Ag3InGa2Te6 (space group #5); DFT-r2SCAN; maximum zone-centre phonon frequency ω_max of the modelled cell: 211.9 cm⁻¹; ΔE_mix vs. P-4m2 AgGaTe2 and P-4m2 AgInTe2: -1.391 meV atom⁻¹
ordered Mo0.75W0.25O3 (space group #1); HISS; maximum zone-centre phonon frequency ω_max of the modelled cell: 1126 cm⁻¹; ΔE_mix vs. P21/c WO3 and P21/c MoO3: 3.684 meV atom⁻¹
MnCr2Se4 (space group #2), -3% biaxial strain in the (001) plane; PET-OMat-S (machine-learned potential) (remark: doubtful); maximum zone-centre phonon frequency ω_max of the modelled cell: 270.0 cm⁻¹; E_strained − E_unstrained: 12.30 meV atom⁻¹; average in-plane stress (tensile positive): -3.279 GPa
B3 BeSe; DFT-r2SCAN; maximum zone-centre phonon frequency ω_max of the modelled cell: 610.9 cm⁻¹
La4Sc2O9 (space group Cm); DFT-HSE06; maximum zone-centre phonon frequency ω_max of the modelled cell: 615.5 cm⁻¹
Na2LiInCl6 (space group #146); r2SCAN+D3(BJ)-ATM; maximum zone-centre phonon frequency ω_max of the modelled cell: 287.8 cm⁻¹
Ba2Pb2SbSe2Br (space group I4/mmm); DFT-PBEsol; maximum zone-centre phonon frequency ω_max of the modelled cell: 152.0 cm⁻¹
CdO (space group Pnma), on the lattice of HgO; r2SCAN+D3(BJ); maximum zone-centre phonon frequency ω_max of the modelled cell: 565.8 cm⁻¹
Mg2NiO3 (space group #71), -1.5% uniaxial strain along [100]; rigid-ion Morse (force field); maximum zone-centre phonon frequency ω_max of the modelled cell: 710.0 cm⁻¹; E_strained − E_unstrained: 1.823 meV atom⁻¹; uniaxial tensile stress (negative in compression): -4.179 GPa
ordered In0.25Ga0.75Sb0.75As0.25 (space group #25); DFT-r2SCAN; maximum zone-centre phonon frequency ω_max of the modelled cell: 237.8 cm⁻¹; ΔE_mix vs. Pmm2 InGa3As4 and Pmm2 InGa3Sb4: 27.45 meV atom⁻¹
BaSbO3 (space group #2); DFT-r2SCAN; maximum zone-centre phonon frequency ω_max of the modelled cell: 606.2 cm⁻¹
ordered Hf0.75Zr0.25S0.5SeTe0.5 (space group #8); r2SCAN+D3(BJ); maximum zone-centre phonon frequency ω_max of the modelled cell: 292.8 cm⁻¹; ΔE_mix vs. Pm Zr2SSe2Te and Pm Hf2SSe2Te: 1.137 meV atom⁻¹
MgCd2SeSTe (space group #8); DFT-r2SCAN; maximum zone-centre phonon frequency ω_max of the modelled cell: 332.1 cm⁻¹; ΔE_mix vs. Imm2 MgCd2S2Te and Imm2 MgCd2Se2Te: 1.233 meV atom⁻¹
LaYC4 (space group #65); MACE-MPA-0 (machine-learned potential); maximum zone-centre phonon frequency ω_max of the modelled cell: 1696 cm⁻¹; ΔE_mix vs. I4/mmm YC2 and I4/mmm LaC2: 43.30 meV atom⁻¹
Y2TaVO8 (space group #119); DFT-r2SCAN; maximum zone-centre phonon frequency ω_max of the modelled cell: 938.5 cm⁻¹; ΔE_mix vs. I41/amd YVO4 and I41/amd YTaO4: 1.486 meV atom⁻¹
Mg3Zn3S2Se2Te2 (space group P1); DFT-PBEsol; maximum zone-centre phonon frequency ω_max of the modelled cell: 349.4 cm⁻¹; ΔE_mix vs. Cm Zn3SSeTe and Cm Mg3SSeTe: 21.44 meV atom⁻¹; harmonic mean of the directional hole effective masses: 0.592 m₀
Ga3Te2 (space group #12); MACE-MPA-0 (machine-learned potential); maximum zone-centre phonon frequency ω_max of the modelled cell: 129.7 cm⁻¹
SbNSe (space group #14); PET-OMAD-S+D3(BJ) (machine-learned potential) (remark: doubtful: the cell isn't fully relaxed); maximum zone-centre phonon frequency ω_max of the modelled cell: 2344 cm⁻¹
SiGe2S6 (space group Fdd2); DFT-r2SCAN; maximum zone-centre phonon frequency ω_max of the modelled cell: 545.2 cm⁻¹; ΔE_mix vs. Fdd2 GeS2 and Fdd2 SiS2: 1.028 meV atom⁻¹
Al8C2S7O (space group #8); DFT-HSE06; maximum zone-centre phonon frequency ω_max of the modelled cell: 762.2 cm⁻¹
Na2BrCl (space group P4/mmm); DFT-PBEsol; maximum zone-centre phonon frequency ω_max of the modelled cell: 181.3 cm⁻¹; ΔE_mix vs. Fm-3m NaBr and Fm-3m NaCl: 11.66 meV atom⁻¹
K2SiN2 (space group #139); DFT-r2SCAN; maximum zone-centre phonon frequency ω_max of the modelled cell: 1255 cm⁻¹
Ba3Sr3P3I2Cl (space group #8); DFT-r2SCAN; maximum zone-centre phonon frequency ω_max of the modelled cell: 236.5 cm⁻¹; ΔE_mix vs. R3m BaSrPCl and R3m BaSrPI: 14.6 meV atom⁻¹
Ba3HfZrTiO9 (space group P3m1); DFT-r2SCAN; maximum zone-centre phonon frequency ω_max of the modelled cell: 788.9 cm⁻¹